| formula | symmetry | system | method | remark | weakest principal component of the chromium-53 hyperfine interaction [MHz] | ⁵³Cr principal hyperfine coupling constant (intermediate in magnitude) [MHz] | ⁵³Cr hyperfine tensor eigenvalue with the largest absolute value [MHz] | core spin-polarisation contribution to the ⁵³Cr Fermi contact term [MHz] |
|---|---|---|---|---|---|---|---|---|
| diamond cubic Si | Fd-3m | Au on Si's site next to interstitial Cr, charge 0, spin 3/2, about C3v symmetry, nucleus: Cr with 9 Si at 2.51 to 2.75 Å and 1 Au at 2.61 Å, part of the defect and with the most spin | DFT-HSE06 | transition-metal guests' couplings missed their lab check; may be spin-contaminated; sensitive to the k-mesh; the orbital term is left out, and may be large | 14.8 | 14.8 | 16.2 | 66.8 |